Calculated properties

Formula	Symmetry	Functional	Result
Sn4Pd3La2Ge	#115	DFT-r2SCAN	mean Bader charge (La) 1.56 e; mean Bader charge (Pd) -0.98 e; mean Bader charge (Sn) 0.09 e; mean Bader charge (Ge) -0.52 e
Mn3O5F	#2	r2SCAN+U	mean Bader charge (Mn) 2.01 e; mean Bader charge (O) -1.06 e; mean Bader charge (F) -0.74 e
ordered BaAg3In0.5Al0.5	#12	DFT-r2SCAN	mean Bader charge (Ba) 1.33 e; mean Bader charge (Ag) -0.62 e; mean Bader charge (In) -0.08 e; mean Bader charge (Al) 1.14 e
C22H18CuEr2N2O18	P-1	r2SCAN+rVV10	mean Bader charge (N) -1.33 e; mean Bader charge (H) 0.22 e; mean Bader charge (Er) 2.30 e; mean Bader charge (Cu) 1.21 e; mean Bader charge (C) 0.72 e; mean Bader charge (O) -1.27 e
Pt4NbHf	#12	DFT-r2SCAN	mean Bader charge (Hf) 1.96 e; mean Bader charge (Nb) 1.69 e; mean Bader charge (Pt) -0.91 e
ZnPd2Sr4	#8	DFT-r2SCAN	mean Bader charge (Sr) 1.18 e; mean Bader charge (Pd) -1.72 e; mean Bader charge (Zn) -1.29 e
C18H10CrN2O6	#2	r2SCAN+rVV10	mean Bader charge (N) -0.88 e; mean Bader charge (H) 0.08 e; mean Bader charge (Cr) 1.29 e; mean Bader charge (C) 0.39 e; mean Bader charge (O) -1.22 e
Al3Ni6Si	#11	DFT-r2SCAN	mean Bader charge (Ni) -1.03 e; mean Bader charge (Al) 1.92 e; mean Bader charge (Si) 0.40 e